compound & space group & functional & remark & top zone-centre optical mode [cm^-1] \\
\hline
Na2BePbP2 & P3m1, No. 156 & SevenNet-l3i5 (machine-learned potential) & without LO-TO splitting & 522 \\